First-principles data

glassy InGaZnO4, O atom (bonded to 1 In, 1 Ga and 1 Zn; 2.74 Å from the defect) at an O vacancy (charge 0; the missing O was bonded to 2 In and 1 Zn; nearest metals In at 1.8 Å, In at 1.8 Å, Zn at 2.9 Å, Zn at 3.4 Å and Ga at 3.6 Å) by DFT (r2SCAN) (remark: such values missed their lab check; a learned potential made the glass) => ¹⁷O quadrupole coupling constant (C_Q) -3.53 MHz, η (EFG) 0.73